Simulation summary

DFT-PBEsol gives orthorhombic ScSbO4 (Cmmm) (-0.8% uniaxial strain along [010]) a lowest zone-centre optic mode frequency (negative when imaginary) of 110.0 cm^-1, an average κ_L at room temperature of 31.54 W/mK and a Tr(κ_L)/3 at room temperature with zero isotopic mass variance of 31.71 W/mK.